Simulation summary

When Mn at the (11-21)[1-100] symmetric tilt grain boundary in hcp Ru (substituting on the most compressed Ru site, one solute atom per 0.84 nm²) is calculated with DFT (r2SCAN) (remark: this method missed its lab check), the segregation energy from substitutional solution in bulk ruthenium (negative when the solute is bound) is -0.11 eV.